Simulation summary

GFN1-xTB (tight binding) predicts that Ga$_{4}$Al$_{2}$P$_{3}$As$_{3}$ (space group P1) (under uniaxial strain of -2% in the [010] direction) has an energy relative to the unstrained structure of 2.331 meV/atom and a uniaxial normal stress (compression negative) of -1.723 GPa.
PET-OMAD-S (machine-learned potential) predicts that intermetallic WTiAl$_{10}$ (space group P312) (under uniaxial strain of -2% in the [0001] direction) has an energy relative to the unstrained structure of 4.040 meV/atom and a uniaxial normal stress (compression negative) of -4.229 GPa.
LDA predicts that BaCu$_{3}$O$_{4}$ (barium copper oxide) (space group Cmmm) (+3% biaxial (001) strain at constant perpendicular cell length) (remark: doubtful) has an energy relative to the unstrained structure of 30.83 meV/atom.
PET-OMAD-S (machine-learned potential) predicts that Zn$_{2}$AgBiO$_{4}$ (zinc silver bismuth oxide) (space group Pmc2$_{1}$) (under biaxial strain of +1.5% in the (001) plane) has an energy relative to the unstrained structure of 3.306 meV/atom and a mean biaxial stress (tension positive) of 2.540 GPa.
MACE-MPA-0 (machine-learned potential) gives Cd4 S1 Se1 Te2 (space group P3m1, #156) (under biaxial strain of +1.5% in the (0001) plane, other dimensions fixed) an energy relative to the unstrained structure of 3.848 meV/atom and a mean biaxial stress (tension positive) of 1.221 GPa.
PBE predicts that Bi7Sb (space group R3m) (-2% uniaxial strain along [0001]) has an energy relative to the unstrained structure of 1.132 meV/atom and a uniaxial normal stress (compression negative) of -0.505 GPa.
PET-OMat-S (machine-learned potential) predicts that Ba$_{2}$AlTaO$_{6}$ (barium aluminum tantalum oxide) (space group P4/mmm) (+2% biaxial (100) strain at constant perpendicular cell length) has an energy relative to the unstrained structure of 10.75 meV/atom and a mean biaxial stress (tension positive) of 6.144 GPa.
MACE-MPA-0 (machine-learned potential) predicts that Fe7Co (space group Immm) (+0.5% biaxial strain in the (001) plane) has an energy relative to the unstrained structure of 0.749 meV/atom and a mean biaxial stress (tension positive) of 2.018 GPa.
PET-OMat-S (machine-learned potential) predicts that Ni$_{2}$H (nickel hydride) (space group R-3m) (under uniaxial strain of +0.5% in the [0001] direction) has an energy relative to the unstrained structure of 0.121 meV/atom and a uniaxial normal stress (compression negative) of 1.040 GPa.
SevenNet-0 (machine-learned potential) predicts that a two-dimensional structure of WReS$_{4}$ (tungsten rhenium sulfide) (ε$_{biax}$ = +0.5% in plane) has an energy relative to the unstrained structure of 0.671 meV/atom and an average in-plane stress (tensile positive) of 0.737 N/m.
r²SCAN predicts that pre-perovskite TiPbO$_{3}$ (under biaxial strain of +1.2% in the (001) plane) has an energy relative to the unstrained structure of 0.905 meV/atom and a mean biaxial stress (tension positive) of 1.073 GPa.
PBE gives Na3ScCl6 (space group P21/c) (-1.6% biaxial strain in the (001) plane) an energy relative to the unstrained structure of 1.713 meV/atom and a mean biaxial stress (tension positive) of -0.697 GPa.
r²SCAN predicts that SrTiO$_{3}$ (strontium titanium oxide) (space group Amm2) (+2% biaxial (010) strain at constant perpendicular cell length) has an energy relative to the unstrained structure of 11.11 meV/atom and a mean biaxial stress (tension positive) of 7.337 GPa.
PET-OMAD-S (machine-learned potential) predicts that a two-dimensional structure of SnHfS$_{2}$Se$_{2}$ (ΔL/L$_{0}$ = +2% along the in-plane direction orthogonal to a shortest lattice vector, other dimensions clamped) has an energy relative to the unstrained structure of 2.871 meV/atom and a 2D uniaxial stress σ (positive in tension) of 1.115 N/m.
PET-OMat-S (machine-learned potential) gives Cu2SSe (space group P3m1) (+2% biaxial strain in the (0001) plane, other dimensions held) an energy relative to the unstrained structure of 8.729 meV/atom and a mean biaxial stress (tension positive) of 3.601 GPa.
PBEsol predicts that NaAgCl$_{2}$ (sodium silver chloride) (space group P4/mmm) (under biaxial strain of +0.8% in the (110) plane) has an energy relative to the unstrained structure of 0.496 meV/atom and a mean biaxial stress (tension positive) of 0.559 GPa.
PET-OMat-S (machine-learned potential) gives SnCd$_{2}$SiO$_{6}$ (space group R3) (under biaxial strain of -2.4% in the (10-10) plane) an energy relative to the unstrained structure of 10.30 meV/atom and a mean biaxial stress (tension positive) of -5.769 GPa.
GFN1-xTB (tight binding) predicts that In$_{4}$AlP$_{5}$ (indium aluminum phosphide) (space group R3m) (under uniaxial strain of +2% in the [0001] direction, other dimensions fixed) has an energy relative to the unstrained structure of 3.649 meV/atom and a uniaxial normal stress (compression negative) of 2.277 GPa.
Stillinger-Weber (force field) predicts that a two-dimensional structure of WMoS$_{4}$ (tungsten molybdenum sulfide) (uniaxial Δa/a$_{0}$ = -1%, with a the shortest lattice vector) has an energy relative to the unstrained structure of 0.983 meV/atom and a 2D uniaxial stress σ (positive in tension) of -1.124 N/m.
PET-OMat-S+D3(BJ) (machine-learned potential) predicts that Sc$_{3}$InAlN$_{5}$ (scandium indium aluminum nitride) (space group R3m) (under biaxial strain of +3% in the (0001) plane) has an energy relative to the unstrained structure of 26.93 meV/atom and a mean biaxial stress (tension positive) of 12.61 GPa.
PET-OMAD-S (machine-learned potential) predicts that intermetallic Hf$_{7}$V (space group P-6m2) (under biaxial strain of -1% in the (0001) plane) has an energy relative to the unstrained structure of 2.048 meV/atom and a mean biaxial stress (tension positive) of -1.597 GPa.
PBEsol gives BaSrTi2O6 (space group P4mm) (+1.6% uniaxial strain along [110], other dimensions held) an energy relative to the unstrained structure of 2.897 meV/atom and a uniaxial normal stress (compression negative) of 5.139 GPa.
GFN1-xTB (tight binding) gives Co$_{2}$NiSi$_{6}$ (cobalt nickel silicide) (space group P-3m1) (+1.8% shear, axes [1-100] and [11-20]) an energy relative to the unstrained structure of 0.600 meV/atom and a shearing stress of 0.760 GPa.
PBE predicts that intermetallic Ti$_{4}$GaAl$_{3}$ (space group Pmmm) (+1.5% biaxial (010) strain at constant perpendicular cell length) (remark: doubtful) has an energy relative to the unstrained structure of 6.120 meV/atom.